Computed values

| crystal | symmetry | method | calculated smallest direct gap [eV] |
|---|---|---|---|
| monoclinic MoS<sub>4</sub>Te<sub>2</sub>W<sub>2</sub> | Cm, No. 8 | DFT-LDA | 1.323 |